First-principles data

- Li$_3$AlGa$_2$O$_6$ (#12), nickel on the lithium site (Ni$_\text{Li}$) (site 2 of 2), 1 in every 12 substituted: HSE calculated gap between filled and empty levels 1.975 eV, net spin moment of the cell 1 μB, largest spin moment on one atom 0.943 μB
- ordered Hf$_{0.4}$Zr$_{0.6}$C (#12): GGA-PBEsol elastic Debye temperature 624.2 K
- Cs2PtF4Cl2 (I4/mmm), (100) surface, 10.4 Å film: MGGAC ionization energy 7.40 eV
- Nb$_5$Te$_4$ (#87): r²SCAN calculated band gap 0.00 eV
- tantalum diarsenide (TaAs$_2$), (101)-oriented film, roughly 10 Å in thickness, outermost As sites occupied by Si: N12 work function 4.64 eV
- Na$_2$Li$_2$SrP$_2$ (#166), nickel on the lithium site (Ni$_\text{Li}$), 1 in every 14 substituted: PBEsol+SOC net spin moment of the cell 0.997 μB, largest spin moment on one atom 0.560 μB, largest orbital moment on one atom, in size 0.333 μB
- (010) Rb$_2$CdZn$_2$S$_4$ surface (#12), d$_{slab}$ = 3.9 Å: r²SCAN+D4 ionization energy 4.57 eV
- TlHSnF$_6$ (#1), neutral vacant thallium site (Va$_\text{Tl}$), 36 atoms/cell: GGA-PBEsol mean outward shift of the defect site's first shell of neighbours 0.223 Å, largest shift of a host atom 1.125 Å
- copper germanium telluride (Cu$_2$GeTe$_3$) (#8), palladium on the copper site (Pd$_\text{Cu}$), 1 in every 10 substituted: r²SCAN+SOC density of states within about 0.4 eV of the Fermi level 0.254 states/eV per atom
- WMo$_3$Se$_6$Te$_2$ (#8), phosphorus on the selenium site (P$_\text{Se}$) (site 6 of 6), 1 in every 12 substituted: r²SCAN+D3(BJ) lattice constant a 27.04 Å, lattice constant b 3.367 Å, lattice constant c 5.813 Å, mean distance from the doped site to its 3 nearest neighbours 2.395 Å, change in volume per atom -0.959 %
- HfZrCN (#156), neutral vacant nitrogen site (Va$_\text{N}$) (next to 6 Zr), 32-atom host supercell, chemical potentials taken from the elemental phases: OFR2 (remark: doubtful: it includes the strain energy of another functional's geometry) formation energy 3.08 eV
- VSnSe$_4$ (#12): r²SCAN+D3(BJ) density of states within about 0.4 eV of the Fermi level 0.392 states/eV per atom, spin polarisation near the Fermi level 59.21 %, largest spin moment on one atom 1.376 μB
- (110) ordered Sr$_{2.5}$Ca$_{0.5}$Zn$_2$ surface (#123), d$_{slab}$ = 10.9 Å: PET-OMAD-S (machine-learned potential) surface energy 0.43 J/m²
- (101) UCuSb$_2$ surface (#129), d$_{slab}$ = 7.8 Å: HSE work function 4.57 eV
- niobium ditelluride (NbTe$_2$), indium on the niobium site (In$_\text{Nb}$) in a sheet, 1 in every 12 substituted: r²SCAN+rVV10 (remark: doubtful: it includes the strain energy of another functional's geometry) substitution energy 1.91 eV
- (110) Rb$_2$Co$_2$NiS$_4$ surface (#69), d$_{slab}$ = 7.3 Å: GGA-PBEsol largest spin moment on one atom 1.341 μB
- YPtGa$_4$ (#11), neutral vacant gallium site (Va$_\text{Ga}$) (6-fold site), 24 atoms/cell: r²SCAN mean outward shift of the defect site's first shell of neighbours -0.213 Å, largest shift of a host atom 0.332 Å
- Hf$_2$MoSi$_2$ (#127): PET-MAD-S 1.6 (machine-learned potential) bulk modulus 161 GPa
- SrMg$_6$La$_5$ (#12), neutral vacant magnesium site (Va$_\text{Mg}$) (next to 6 La, 6 Mg and 2 Sr), 24-atom host supercell, chemical potentials taken from the elemental phases: r²SCAN+SOC (remark: doubtful: it includes the strain energy of another functional's geometry) formation energy 1.11 eV
- ordered MoSe$_{1.5}$Te$_{0.5}$, neutral vacant tellurium site (Va$_\text{Te}$) in a sheet, 36-atom host supercell, chemical potentials taken from the elemental phases: r²SCAN formation energy 2.12 eV
- ReOF$_2$, neutral vacant fluorine site (Va$_\text{F}$) (site 2 of 2) in a sheet, 32 atoms/cell: HSE calculated widest gap near the Fermi level 0.385 eV
- Pt$_5$NiGeSi$_2$ (#5), neutral platinum-on-germanium antisite defect (Pt$_\text{Ge}$), 36-atom host supercell, chemical potentials taken from the elemental phases: MS-PBEl (remark: doubtful: it includes the strain energy of another functional's geometry) formation energy 2.04 eV
- Tl$_2$MnSnBr$_6$ (#148): MS0 formation energy -0.92 eV per atom
- (101) HfTi$_2$Al$_4$ surface (#139), d$_{slab}$ = 16.6 Å: LDA density of states within about 0.2 eV of the Fermi level 0.895 states/eV per atom
- K2ZrTaO6 (Fm-3m), Hf substituting for Zr, 1 in 4: r²SCAN+SOC density of states within about 0.4 eV of the Fermi level 0.481 states/eV per atom
- Ca$_2$Ag$_4$ZnAl$_3$ (#115), lithium on the silver site (Li$_\text{Ag}$) (site 3 of 3), 1 in every 16 substituted: PET-MAD-S 1.6 (machine-learned potential) substitution energy 0.54 eV
- SrAu$_3$Sn$_2$ (#12): PET-MAD-S 1.6 (machine-learned potential) shear modulus (Hill average) 9.39 GPa, Young's modulus (Hill average) 26.65 GPa, Poisson's ratio (Hill average) 0.420, longitudinal speed of sound in a polycrystal 2.497 km/s, transverse speed of sound in a polycrystal 0.929 km/s, elastic Debye temperature 109.9 K
- Sc4InGaN6 (Pmm2), neutral N vacancy (site 5 of 6), 24-atom cell, from the pure elements: HSE (remark: doubtful: it includes the strain energy of another functional's geometry) formation energy 3.38 eV
- Li$_2$MgCl$_4$ (#65), antimony on the magnesium site (Sb$_\text{Mg}$), 1 in every 4 substituted: HSE calculated widest gap near the Fermi level 2.118 eV, calculated gap between filled and empty levels 1.812 eV, net spin moment of the cell 1 μB, largest spin moment on one atom 0.604 μB
- Ag$_3$SF$_2$ (#71): optB88-vdW calculated band gap 0.00 eV
- Mg2NiAl3 (P63/mmc): LDA density of states within about 0.4 eV of the Fermi level 0.331 states/eV per atom
- HgZn3SSe3 (P1), P substituting for Se (next to 4 Zn), 1 in 12: HSE calculated widest gap near the Fermi level 1.454 eV, calculated gap between filled and empty levels 0.000 eV